Calculated properties

Compound  Symmetry  Functional  Theoretical minimum direct band gap [eV]
orthorhombic KNbO₃ (potassium niobate)  Amm2  GW (G0W0@LDA)  4.257